* trigonal Ba₃NbO₉TaTi (space group P3m1): HSE (remark: doubtful: it includes the strain energy of another functional's geometry) energy of mixing from Ba3Ta2TiO9 and Ba3Nb2TiO9 in the P-3m1 structure -2.883 meV/atom